DFT results

Bi2SSeTe, 2D sheet, -0.75% in-plane biaxial strain; GGA-PBEsol (remark: doubtful); VBM depth below vacuum: 5.84 eV
SnO, 2D sheet; GGA-PBEsol; VBM depth below vacuum: 5.54 eV